{"compound": "hafnium oxide", "space_group": "Pca21", "system": "C dopant on an O site, lowest-energy configuration for each charge state", "method": "HSE06 hybrid DFT", "remark": "not checked against measurements", "relaxation volume in charge state -2 with the Fermi level at the valence band maximum [Å3]": 8.3, "relaxation volume ΔV_rel of the -2 charge state, Fermi energy at the conduction band edge [Å3]": 5.5, "slope of defect formation energy vs. (001) biaxial tensile strain, charge state -2, Fermi level at VBM [meV/%]": -125, "rate of change of formation energy with axial tensile strain, stress applied along [100] only, charge -2, electron chemical potential at the valence band maximum [meV/%]": 7}
{"compound": "tetragonal (P42/nmc) ZrO2 with La on 12.5% of the cation sites and compensating vacancies on 3.12% of the O sites, with the dopants filling adjacent cation planes in turn, normal to the polar phase's b axis", "system": "stress-free, Zr28La4O62 cell", "method": "r2SCAN meta-GGA", "remark": "the same calculation in r2SCAN+rVV10 missed its lab check; the tetragonal cell is distorted, and is tetragonal only on average", "mean static relative permittivity at constant strain": 29.2, "smallest principal value of ε_r^S (static)": 24.6, "intermediate principal static dielectric constant (strain-clamped)": 30.2, "maximum principal static dielectric constant, strain-clamped": 32.9}
{"compound": "a-InGaZnO4 (cooling rate 3 K/ps)", "system": "O atom (of a hydroxyl; neighbours Zn at 2.13 Å (which has 5 O), In at 2.21 Å (5 O), In at 2.49 Å (6 O); H at 0.970 Å; 0.97 Å from the defect) at interstitial H (charge +1; as a hydroxyl; nearest metals Zn at 2.4 Å, Zn at 2.5 Å, In at 2.6 Å, In at 2.8 Å and Ga at 3.3 Å)", "method": "r2SCAN ΔSCF", "remark": "a learned potential made the glass; without the cell's charged background, about 0.2 eV higher per unit of positive charge", "O 1s core-level binding energy shift relative to the O average in the defect-free film [eV]": 1.54}
{"compound": "gas-phase formation of SiF3N(CH3)2 and SiH3F from SiF4 and SiH3N(CH3)2 via ligand exchange", "method": "transition-state theory with Eckart tunneling on ωB97M-V//ωB97X-D3(BJ)", "remark": "not checked against measurements", "log10 of the bimolecular rate constant in cm³/(molecule·s) at 100 °C (high-pressure limit)": -20.4, "log10 of the bimolecular rate constant in cm³/(molecule·s) at 200 °C (high-pressure limit)": -19.3, "log10 of the bimolecular rate constant in cm³/(molecule·s) at 300 °C (high-pressure limit)": -18.6, "log10 of the bimolecular rate constant in cm³/(molecule·s) at 400 °C (high-pressure limit)": -18.0}
{"compound": "stepped 4H-SiC(0001) surface with bilayer steps, H-terminated except at the reaction site", "system": "reaction Al(CH3)3(g) → Al(CH3)2* + CH3* (dissociative adsorption) at two neighbouring atoms of a step's edge (bare C and bare C), 2.62 nm² simulation cell", "method": "r2SCAN+rVV10", "remark": "its electronic state is in doubt", "R(Al-C) in the transition-state geometry, new bond [Å]": 3.57, "TS distance between the two C atoms that become bonded [Å]": 2.40, "d(Al–C) at the TS (bond cleaved) [Å]": 2.05, "lower bound on the TS imaginary frequency [1/cm]": 671}
{"compound": "antipolar orthorhombic (Pbca) HfO2 with Zr on 50% of the cation sites, with the dopants filling adjacent cation planes in turn, normal to the polar phase's b axis", "system": "stress-free, Hf16Zr16O64 cell", "method": "DFT-LDA", "shortest cell edge in the pseudocubic setting [Å]": 4.968, "intermediate pseudocubic lattice parameter [Å]": 5.016, "maximum pseudocubic lattice parameter [Å]": 5.193}
{"compound": "a Ge dangling bond (backed by three O) near the interface of nitrided GeO2 on Ge(001)", "system": "5.1 Å into the amorphous GeO2 from interface 1", "method": "HSE06 hybrid DFT", "remark": "one site in one model; the defect moves or rebonds away from this site; this method missed its lab check", "energy of the +1/0 charge transition level above the valence-band maximum of germanium [eV]": 0.38}
{"compound": "c-indium oxide", "system": "Fe dopant on an In site, S6-symmetric In site, charge +2, 3 unpaired electrons, no free-carrier scattering, 1e20 defects/cm³", "method": "HSE06 (partly with r2SCAN force constants) + T-matrix and Boltzmann transport", "remark": "the same calculation in r2SCAN missed its lab check on dopants that give free carriers; the defect's scattering is probably a little low; leaves out scattering by the defect's spin or reorientation; the change in the bonds probably reaches beyond the atoms calculated", "relative lowering of the 300 K lattice thermal conductivity [%]": 10, "increase in thermal resistivity at 300 K [m K/kW]": 8.9}
{"compound": "fcc Cu Σ3(112)[1-10] symmetrical tilt grain boundary with Pd solute", "system": "one segregated atom for every 0.63 nm² of boundary", "method": "RPBE", "remark": "only its sign in r2SCAN was checked against measurements", "free-surface minus interface segregation energy per solute atom (Rice-Wang, negative = embrittling), with the most stable site on either fracture surface [eV]": 0.01}
{"compound": "gaseous PbCl4", "system": "name: lead tetrachloride", "method": "PBE0-D3(BJ)//ωB97X-D3(BJ)", "remark": "not checked against measurements", "vertical ionisation energy (VIE) [eV]": 11.59, "adiabatic ionization energy (AIE) [eV]": 10.87, "vertical first electron affinity [eV]": 2.85, "EA_adiab [eV]": 3.81, "anion vertical electron detachment energy (VEDE) [eV]": 4.39}
{"compound": "In-Ga-Zn oxide (amorphous, 4:2:3 metal atomic ratio)", "system": "In atom (bonded to 4 O at 2.01 to 2.07 Å), defect-free, melt-quenched sample 3", "method": "LAK on r2SCAN geometries", "remark": "such values missed their lab check, which had only other elements; a learned potential made the glass", "¹¹⁵In nuclear quadrupole coupling constant (C_Q) [MHz]": 192}
{"compound": "anatase TiO2 supercell of 16 formula units with 1 Mg substituting for Ti and 2 F for O", "system": "lowest-energy configuration found, relaxed to zero stress, space group C2, parent anatase axes with a ≤ b, single domain at 0 K and constant strain", "method": "r2SCAN+rVV10 with PBEsol's Born charges and ε∞", "remark": "this method missed its lab check", "mean static relative permittivity": 45.6, "zero-frequency relative permittivity along a": 56.4, "static dielectric constant along b": 56.4, "static k value in the c direction": 24.1}